[r2SCANh] Ga₂SrS₄ [Fddd, No. 70]: ε(0) = 8 [expt.: static permittivity 14 (orthorhombic)]
[r2SCANh] ilmenite-type ZnGeO3 [R-3]: ε(0) = 14
[GGA-PBEsol] β-Ge3N4 [P63/m]: ε(0) = 10 [expt.: Ge3N4 (phase not stated): static permittivity 6.5 (film)]
[r2SCANh] AlGa₂N₃ [Cmc2₁, No. 36]: ε(0) = 9
[HSE] wolframite InTaO4 [P2/c]: ε(0) = 17
[HSE] rooseveltite (BiAsO₄): ε(0) = 39
[PBE0] orthorhombic perovskite ZrCaO₃: ε(0) = 37 [expt.: static permittivity 28 (perovskite, ceramic)]
[HSE] Zr₇Ba₂O₁₆ [R3̄, No. 148]: ε(0) = 21
[r2SCAN0] C5A3 (Al₆Ca₅O₁₄): ε(0) = 9
[r2SCANh] TiGe₂O₆ [P4₂/mnm, No. 136]: ε(0) = 24
[r2SCAN0] TiSn2O4 [P42/mbc]: ε(0) = 48
[HSE] TlAgSe₂O₈ [C2/m, No. 12]: ε(0) = 11
[r2SCANh] ZrOS [P213]: ε(0) = 16
[r2SCAN, with HSE06's ε∞] Fe₂Ca₁₁N₁₀ [Cm, No. 8]: ε(0) = 14
[HSEsol] stannite CdCu₂SiTe₄: ε(0) = 11
[r2SCANh] Ti₆Sr₂O₁₁N₂ [C2/m, No. 12]: ε(0) = 58
[PBE0] BaCu2O2 [I41/amd]: ε(0) = 14
[r2SCANh] LiTaO2 [P63/mmc]: ε(0) = 14
[r2SCANh] AgZn2BO4 [I-42m]: ε(0) = 10
[r2SCANh] Sn₂BeMgP₄ [I4̄, No. 82]: ε(0) = 11
[r2SCANh] SnCd₂GeP₄ [I4̄, No. 82]: ε(0) = 12
[r2SCAN+rVV10] Sr₃Ge₂Sb₄ [P2₁/c, No. 14]: ε(0) = 18
[r2SCANh] GaSiO₃ [P3̄1m, No. 162]: ε(0) = 8
[r2SCANh] Rb2TeS4 [C2/m]: ε(0) = 17